compound, symmetry, method, net spin moment [μB/atom]
WIrAl3Si, "Amm2, no. 38", DFT-r2SCAN, 0.00